Simulation summary

When wurtzite Zn0.67Mg0.33O(0001) sandwiched between short-circuited Ti(0001) electrodes (d = 8 cation planes, chain-ordered alloy, hcp Ti electrode strained to the film, single polar domain, plane numbering starting from the interface P points away from) is calculated with r2SCAN+rVV10 (remark: not checked against measurements; an electrode reconstructed; an interface reacted), the layer-averaged cation Bader charge (cation layer 1) is 0.25 e, the layer-averaged cation Bader charge (cation layer 2) is 1.40 e, the layer-averaged cation Bader charge (cation layer 3) is 1.41 e, the layer-averaged cation Bader charge (cation layer 4) is 1.41 e, the layer-averaged cation Bader charge (cation layer 5) is 1.41 e and the layer-averaged cation Bader charge (cation layer 6) is 1.40 e.